r²SCAN gives LiMg3Cu8 in R3m a lowest plasma frequency of any direction of 5.43 eV, a highest plasma frequency of any direction of 6.14 eV, a plasma frequency along a of 5.43 eV, a plasma frequency along b of 5.43 eV, a plasma frequency along c of 6.14 eV and a root-mean-square Fermi velocity of 7.17 10⁵ m/s.

r2SCAN, harmonic predicts that ZnPtF₆ in R-3 has a top of the phonon spectrum by r2SCAN of 648 cm⁻¹, a lowest phonon among the waves that double the cell (negative if imaginary) by r2SCAN of 62 cm⁻¹, a ratio of the lowest phonon gap's upper edge to its lower (1 if there is no gap) by r2SCAN of 1.52, a root-mean-square displacement of F along one axis at 0 K by r2SCAN of 0.0622 Å, a mean frequency of F's phonons by r2SCAN of 335 cm⁻¹ and a mean force constant of F by r2SCAN of 162 N/m.

r²SCAN gives Zr₃IrN in Cmcm a density of 9.41 g/cm³, an energy above competing phases of -16 meV/atom, a cohesive energy of 7.07 eV/atom and a states at Fermi level of 0.50 per eV per atom.

HSE06 gives Sr₂Ru₃O₈ in C2/m (remark: without scattering by spins) a lattice thermal conductivity along a at 300 K by the Boltzmann equation in HSE06 of 5.87 W/(m K), a lattice thermal conductivity along b at 300 K by the Boltzmann equation in HSE06 of 9.16 W/(m K), a lattice thermal conductivity along c at 300 K by the Boltzmann equation in HSE06 of 8.30 W/(m K), a mean lattice thermal conductivity with one isotope of each element at 300 K by the Boltzmann equation in HSE06 of 7.86 W/(m K) and a lattice thermal conductivity in its best direction at 300 K by the Boltzmann equation in HSE06 of 9.16 W/(m K).

phonons alone in r2SCAN, at 300 K gives DyIr₂Si₂ in I4/mmm a mean free path of electrons at 300 K in r2SCAN of 10.1 nm.

linear response in r2SCAN gives Sr₂Ag₃Al in Cm an electron-phonon coupling λ of 0.40.

Boltzmann equation in r2SCAN gives Zn₂GeS₄ in I-42m a share of the lattice thermal conductivity that is tunnelling between modes at 300 K by the Boltzmann equation in r2SCAN of 0.65 %, a ratio of the best direction's lattice thermal conductivity to the worst's at 300 K by the Boltzmann equation in r2SCAN of 1.61, a lattice thermal conductivity in its worst direction at 300 K by the Boltzmann equation in r2SCAN of 10.41 W/(m K), a mean width of the phonons, as a share of their frequency, at 300 K by the Boltzmann equation in r2SCAN of 1.36 % and a mean lattice thermal conductivity in r2SCAN at 300 K of 12.54 W/(m K).

isotropic Eliashberg theory in r2SCAN predicts that La2PtGe in P21/m has a superconducting temperature by isotropic Eliashberg theory of 0.0 K.

r²SCAN predicts that LiSrGa₄ in P-6m2 has a volume of 20.4 Å³/atom.

r2SCAN+rVV10 gives ZnInAsSe in R3m a lattice thermal conductivity in its best direction at 300 K by the Boltzmann equation in r2SCAN of 10.60 W/(m K).

r2SCAN+rVV10 predicts that Fe₇Co in Im-3m has a volume of 11.5 Å³/atom.

r2SCAN+rVV10 predicts that a PtTeCl₂(001) slab in P-1 has a surface energy of 0.17 J/m2.

r²SCAN gives SrCa3O4 in Pm-3m an electronic permittivity by r2SCAN of 3.53.

r²SCAN gives Hf₃Cu₄Si₄ in Immm a bulk modulus of 164 GPa.

r²SCAN predicts that the (10-1) surface of Ba2La2O5 in P21/c has a surface energy of 0.90 J/m2.

r²SCAN predicts that ScMg₂Rh₃ in P-3m1 has a shear modulus of 65 GPa and a Young's modulus of 169 GPa.

r²SCAN gives Na8BeAl4Si7O24Cl2 in P-4 an energy of formation of -2.87 eV/atom.

HSE06, on the structure from r2SCAN, of the electrons alone, at long wavelengths predicts that Gd₂Zr₂O₇ in Fd-3m has a birefringence of 0.000 and a refractive index of 2.047.

Boltzmann equation in r2SCAN+rVV10 gives chalcopyrite LiGaTe₂ in I-42d a share of the lattice thermal conductivity that is tunnelling between modes at 300 K by the Boltzmann equation in r2SCAN of 1.42 %, a ratio of the best direction's lattice thermal conductivity to the worst's at 300 K by the Boltzmann equation in r2SCAN of 1.36, a lattice thermal conductivity in its worst direction at 300 K by the Boltzmann equation in r2SCAN of 5.28 W/(m K), a mean width of the phonons, as a share of their frequency, at 300 K by the Boltzmann equation in r2SCAN of 1.01 % and a mean lattice thermal conductivity at 300 K by the Boltzmann equation in r2SCAN of 5.91 W/(m K).

HSE06+D3 predicts that AuSeO₃ in P-1 has a theoretical least direct gap of 2.71 eV, a theoretical band gap with spin-orbit coupling of 2.37 eV, a density of 6.92 g/cm³ and an energy above competing phases of 50 meV/atom.

r2SCAN+rVV10 predicts that a CuBSeS(010) slab in Cc has an ionization energy of 5.37 eV.

r2SCAN+U predicts that KCu₄MgV₃O₁₃ in P2₁/m has a theoretical band gap of 1.81 eV.

r²SCAN predicts that Hf4CN in P-3m1 has a bulk modulus of 159 GPa.

PBEsol, with HSE06's band energies gives Ba₂Pb₃O₈ in C2/m an acoustic phonons' share of the electrons' resistance, to the nearest 5% of 0.00 %, a momentum relaxation time of electrons of 21 fs, an electron mobility from full matrix elements, along the best axis of 110 cm²/(V s), a size of the Seebeck coefficient with 10¹⁸ electrons per cm³, by that model of 330 μV/K, an electrons' density-of-states mass on HSE06's bands of 0.41 mₑ and a weighted electron mobility, the mobility times the density-of-states mass to the power 3/2 of 23 cm²/(V s).

r²SCAN gives a CrFe₂As₆(001) slab in P2/m a surface energy of 1.15 J/m2.

r2SCAN, from the optical spectrum predicts that hexagonal FeGe in P6/mmm has a plasma energy of the free electrons of 2.79 eV.

HSE06 predicts that BaGa₂SiS₆ in P1 has a theoretical band gap of 3.90 eV. Experiment gives BaGa2SiS6 (trigonal, R3) a band gap of 3.75 eV.

strained cells' levels (r2SCAN, without spin-orbit coupling) gives Ag₂ZnSiTe₄ in I-42m an electrons' deformation potential of 5.0 eV.

r2SCAN+DMFT at 600 K with no U on the anions, paramagnetic gives gamma-Ti₃O₅ in C2/c an energy of the lowest plasmon by DMFT, for the best-conducting or the mean polarisation of 1.71 eV.

r2SCAN+rVV10 gives ordered AlSb₀.₅As₀.₅ in P-4m2 a net moment of 0.00 μB/atom.

HSE06 gives LaP₂ in Cc a theoretical least direct gap of 1.31 eV.

PBEsol+DMFT at 600 K with no U on the anions, paramagnetic, at long wavelengths predicts that Mg₆FeO₈ in Fm-3m has a long-wave refractive index by DMFT of 2.075.